When Al3GaN4 (P3m1) (under an applied pressure of 3 GPa) is calculated with PBE, the CBM effective mass is 0.28 m_e.

We ran LAK on Sr2HfZrO6 (P4/mmm) and found that its CBM effective mass is 0.55 m_e.

When Sc2O2Se (I4/mmm) is calculated with rev-vdW-DF2, the CBM effective mass is 3.24 m_e.

We ran PBEsol on K4TiCO6 (C2) and found that its CBM effective mass is 0.62 m_e.